DFT results

Task: estimate the HSE06 on r2SCAN geometries result for Cd-substituted GaAs (F-43m, 3.12% Cd occupancy on the Ga site, 6.9×10²⁰ cm⁻³) (periodic array of neutral dopants, at the undoped r2SCAN lattice, no spin-orbit coupling) (remark: not checked against measurements).
Answer: number of free holes contributed by each dopant atom 1 and theoretical host bandgap before doping 1.304 eV